2D heterostructure TiNBr/Bi2Te2Se
functional: HSE06 with a spin-orbit shift
remark: unreliable, as it has next to no gap
calculated energy gap of the bottom layer: 0.506 eV
calculated energy gap of the top layer: 1.597 eV

2D heterostructure PbI2/MgAl2Se4
functional: HSE06 with a spin-orbit shift
calculated energy gap of the bottom layer: 2.101 eV
calculated energy gap of the top layer: 2.450 eV

2D heterostructure PtS2/BiBrTe
functional: HSE06 with a spin-orbit shift
calculated energy gap of the bottom layer: 1.226 eV
calculated energy gap of the top layer: 2.621 eV

BiTeCl on phosphorene
functional: HSE06 with a spin-orbit shift
remark: unreliable, as it has next to no gap
calculated energy gap of the bottom layer: 1.554 eV
calculated energy gap of the top layer: 1.337 eV

2D heterostructure MoSeTe/BiClTe
functional: HSE06 with a spin-orbit shift
calculated energy gap of the bottom layer: 1.337 eV
calculated energy gap of the top layer: 1.592 eV

Bi2Te2Se on SnSe2
functional: HSE06 with a spin-orbit shift
calculated energy gap of the bottom layer: 1.452 eV
calculated energy gap of the top layer: 0.506 eV

PbI2 on HfNCl
functional: HSE06 with a spin-orbit shift
calculated energy gap of the bottom layer: 3.373 eV
calculated energy gap of the top layer: 2.450 eV

2D heterostructure Bi2Se3/GeSe
functional: HSE06 with a spin-orbit shift
remark: unreliable, as it has next to no gap
calculated energy gap of the bottom layer: 1.819 eV
calculated energy gap of the top layer: 0.792 eV